Computed values

## wurtzite AlN, Pt_Al, charge -3
r2SCAN results
remark: such values missed their lab check
initial-state N 1s binding-energy shift from the perfect crystal (one atom 2.1 Å from the defect's centre): -2.15 eV
initial-state N 1s binding-energy shift from the perfect crystal (one atom 2.2 Å from the defect's centre): -1.78 eV
initial-state N 1s binding-energy shift from the perfect crystal (mean over 2 atoms 2.5 Å from the defect's centre): -2.49 eV
initial-state N 1s binding-energy shift from the perfect crystal (mean over 2 atoms 3.2 Å from the defect's centre): -1.47 eV

## ilmenite SmAlO₃, stress-free, space group R-3
r2SCAN+rVV10 results
remark: not checked against measurements; the ilmenite-type cell's phonons weren't tested
mean bond length of Sm: 2.312 Å
effective coordination number of Sm: 5.4
mean bond length of Al: 1.942 Å
effective coordination number of Al: 5.9

## amorphous SiO₂ with 4.1 OH per 100 Å² of surface, reaction O-H* + CoCp2 → O-Co(C5H5)* + CpH (CoCp2 = bis(cyclopentadienyl)cobalt) at a full inhibitor layer of bis(dimethylamino)dimethylsilane (bound by SiMe2(NMe2)2 + H* → SiC4H12N* + C2H7N; 2.1 per nm²), 1.45 nm² cell, gas at 10 Pa
transition-state theory on HSE06-D3(BJ)//r2SCAN+rVV10 results
remark: not checked against measurements; its electronic state is in doubt; one patch of a glass that a learned potential made; the slab has a lower form; with estimated vibrations
log10 of the net rate per site in s⁻¹, ignoring competing reactions (150 °C): -24.2
log10 of the net rate per site in s⁻¹, ignoring competing reactions (250 °C): -19.8
log10 of the net rate per site in s⁻¹, ignoring competing reactions (350 °C): -16.7

## the first intermediate in the aqueous cleavage of the Ge-O bond of Ge(OH)3-OSi(OH)3 (a cluster model of SiGe's oxide) by H2O2 (keeping its O-O bond), 3 further explicit waters, etchant at 1 mol/L, associative path; at this point: adduct
B3LYP-D4/C-PCM results
Ge-O distance (bond to the leaving group): 1.815 Å

## defect of charge +2 consisting of holes self-trapped as a peroxide in an amorphous oxide of indium, gallium and zinc in the atomic ratio 1:4:1, on atoms within a few Å of an O site at the top of the valence band, originally bonded to Ga at 1.82 Å, Zn at 2.00 Å, In at 2.12 Å
r2SCAN results
remark: a learned potential made the glass; not checked against measurements, and a related check on crystals missed; a single hole may be bound too weakly; one site in one model; the holes would rather be in the valence band
effective correlation energy U: 0.40 eV

## amorphous 1:1:2 indium-gallium-zinc oxide, H atom (neighbours In at 1.78 Å (which has 5 O), In at 1.94 Å (5 O); nearest O at 2.41 and 2.43 Å) at interstitial H (charge -1; as H on metal; nearest metals In at 1.8 Å, In at 2.0 Å, In at 2.9 Å, Zn at 3.0 Å and Zn at 3.0 Å)
LAK on r2SCAN geometries results
remark: such values missed their lab check, which had only other elements; a learned potential made the glass; usually not the lowest form at this charge; includes a lasting rearrangement of the glass
quadrupole coupling C_Q of ²H: 0.085 MHz
field-gradient asymmetry η: 0.01

## H-covered Si(001)-2×1, strained by −1.5% in its plane, neutral Sn atom on Si's site, 2.29 nm² cell
r2SCAN+rVV10 results
mean length of the Sn atom's bonds to the host (in the top atomic layer): 2.57 Å
mean length of the Sn atom's bonds to the host (in the second atomic layer): 2.55 Å
mean length of the Sn atom's bonds to the host (in the third atomic layer (between the dimer rows)): 2.54 Å
mean length of the Sn atom's bonds to the host (in the third atomic layer (under a dimer row)): 2.52 Å
mean length of the Sn atom's bonds to the host (in the fourth atomic layer (between the dimer rows)): 2.54 Å
mean length of the Sn atom's bonds to the host (in the fourth atomic layer (under a dimer row)): 2.50 Å

## Si(001)-(2×1) surface terminated with hydrogen except at the reaction site, band of the antisymmetric Sn-H stretch of SnH3 bonded to Ge (2 modes per cell) at the reacting site after the step SnH4(g) → SnH3* + H* (at the two atoms of one dimer (bare Ge and bare Ge)), 2.4 nm² cell
PBEsol results
remark: not checked against measurements; the product may have lower forms; rough, from few k-points
infrared intensity (per cell, summed over both in-plane directions): 350 km/mol

## gaseous InMe2(NHtBu)⁻, doublet, anion of: (tert-butylamido)dimethylindium
ωB97X-D3(BJ) results
In-C distance (center to ligand): 2.221 Å
In-N distance: 2.148 Å
C-In-C angle: 111 degrees
smallest C-In-N angle: 101 degrees
largest C-In-N angle: 108 degrees

## near-interfacial H_i defect in an a-ZrO₂/a-SiO₂ stack, 4.6 Å into the amorphous ZrO2 from interface 1, bonded to 1 O at charge +1, bonded to 3 Zr at charge -1
HSE06 results
remark: one site in one model; its depth differs with its charge
net spin moment (charge state -1): 0.00 μB
length of the H atom's shortest bond, to Zr (charge state -1): 1.976 Å
intrinsic atomic orbital (IAO) charge of the H atom (charge state -1): -0.26 e

## the reaction Al(N(CH3)2)2Br* → Al(N(CH3)2)Br* + N(CH3)2* on Al-terminated Al3Ti(110)
harmonic transition-state theory on r2SCAN+rVV10//rev-vdW-DF2 results
remark: the same calculation in rev-vdW-DF2 missed its lab check on barriers
log10 of the forward rate constant in s⁻¹ (200 °C): 3.8
log10 of the forward rate constant in s⁻¹ (300 °C): 5.5
log10 of the forward rate constant in s⁻¹ (400 °C): 6.6
log10 of the backward rate constant in s⁻¹ (300 °C, per site at unit coverages): 4.8
log10 of the reaction probability per collision from the gas (300 °C): 0.0

## β-Si₃N₄(0001) with NH₂ and NH coverages of 6.0 and 6.0 nm⁻², band of the C-H stretch of CH3 bonded to N (the lower in wavenumber of 2 such; 2 modes per cell) at the reacting site after the step N-H* + SiMe2(NMe2)2 → N-SiMe2(NMe2)* + HNMe2, 1.5 nm² cell
rev-vdW-DF2 results
remark: the product may have lower forms
mean length of the stretching bonds: 1.112 Å

## an isolated pair of neutral Ti and Nb atoms, lowest electronic state found, relative to the separate atoms
scalar-relativistic CCSD(T) results
remark: not checked against measurements; less sure, as one determinant describes the pair poorly
interaction energy (0.8 Å apart): 304.2 eV
interaction energy (1.8 Å apart): -1.964 eV
interaction energy (2 Å apart): -2.825 eV

## isolated system of one neutral chromium atom and one neutral niobium atom, lowest electronic state found, head-on collision, by centre-of-mass energy
scalar-relativistic ωB97M-V results
remark: not checked against measurements
distance of closest approach (at 1000 eV): 0.585 Å
distance of closest approach (at 3000 eV): 0.4047 Å

## substitutional chlorine impurity (Cl_O) in low-density (5.53 g cm⁻³) amorphous InGaZnO₄, at an O site originally bonded to Ga at 1.87 Å, In at 2.11 Å, In at 2.24 Å, In at 2.42 Å
HSE06 (relaxed in HSE06) results
remark: a learned potential made the glass; not checked against measurements; one site in one model; includes a lasting rearrangement of the glass
transition level below conduction band (+1/-1): -0.48 eV

## Cu [Fm-3m], interstitial B, under 1 bar each of B2H6 and H2, if no compound forms
RPBE on rescaled r2SCAN geometries results
remark: the same calculation in r2SCAN missed its lab check on heats of solution
log10 of the solubility in B atoms per host atom (100 °C): -16.2
log10 of the solubility in B atoms per host atom (400 °C): -6.7
log10 of the solubility in B atoms per host atom (800 °C): -2.2